Q: What does r2SCAN+rVV10 give for CdSb2Se (space group P63/mmc)?
A: The ΔEf is -0.20 eV per atom.

Q: What does DFT-r2SCAN give for LuZnSi (space group P-6m2)?
A: The electron-phonon resistivity at 300 K is 20.3 μΩ cm.